{"compound": "SrZnO2", "space_group": "Pnma", "system": "under 12 GPa", "method": "HSE", "lowest zone-centre optic mode frequency (negative when imaginary) [cm⁻¹]": 51.30}
{"compound": "Zr2InZn6", "space_group": "P6/mmm", "method": "GGA-PBEsol", "E_form [eV/atom]": -0.18}